Computed values

Task: estimate the PBEsol on r2SCAN+rVV10 geometries result for (111)-oriented polar orthorhombic Hf<sub>0.5</sub>Zr<sub>0.5</sub>O<sub>2</sub> (space group Pca2_1) between short-circuited (0001)-oriented ruthenium electrodes (6 cation planes thick, ordered alloy, hcp Ru strained to fit the film, abrupt single-domain model, polarization counted from cubic fluorite, with 1/2 F added for each outermost cation at its top interface) (remark: not checked against measurements).
Answer: change in mean electron barrier of both interfaces on polarization reversal (P<sub>up</sub> − P<sub>down</sub>) 0.07 eV and excess energy of the P↑ state over the P↓ state -0.34 J m-2

Task: estimate the LDA on r2SCAN+rVV10 geometries result for a short-circuited Pt(001)/PbTiO<sub>3</sub>(001)/Pt(001) capacitor with a tetragonal P4mm film (17 cation planes thick, ending in PbO, fcc Pt strained to fit the film, abrupt single-domain model, with Sr in place of all the outermost cations at its top interface) (remark: not checked against measurements; carriers spilled into the film in r2SCAN+rVV10, so barriers and fields reflect a pinned band edge, not the interface).
Answer: change in mean electron barrier of both interfaces on polarization reversal (P<sub>up</sub> − P<sub>down</sub>) -0.66 eV

Task: estimate the PBEsol on r2SCAN+rVV10 geometries result for (001)-oriented polar orthorhombic Hf<sub>0.5</sub>Zr<sub>0.5</sub>O<sub>2</sub> (space group Pca2_1) between short-circuited (110)-oriented molybdenum electrodes (8 cation planes thick, ordered alloy, bcc Mo strained to fit the film, abrupt single-domain model, polarization counted from cubic fluorite, with 1/2 O removed and 1/2 N added for each outermost cation at its top interface) (remark: not checked against measurements).
Answer: change in mean electron barrier of both interfaces on polarization reversal (P<sub>up</sub> − P<sub>down</sub>) 0.02 eV and excess energy of the P↑ state over the P↓ state -0.14 J m-2

Task: estimate the TASK on r2SCAN+rVV10 geometries result for a shorted capacitor of polar (Pca21) Hf0.5Zr0.5O2 (001) between W(110) electrodes (8 cation planes thick, ordered alloy, bcc W strained to fit the film, abrupt single-domain model, polarization counted from cubic fluorite, with 1/6 O removed for each outermost cation at its top interface) (remark: not checked against measurements).
Answer: change in mean electron barrier of both interfaces on polarization reversal (P<sub>up</sub> − P<sub>down</sub>) -0.06 eV